SnWC2 (space group P3m1, trigonal) by DFT-PBE => heat of formation 0.8 eV/atom